Computed values

monoclinic CoPt3Ni2(100) surface in C2/m, #12, 19.4 Å film | hybrid DFT (HSE06) | theoretical band gap Eg 0.0 eV
MgRh2, film, in (10-10) orientation,, about 13 Å thick | hybrid DFT (HSE06) | theoretical band gap Eg 0.0 eV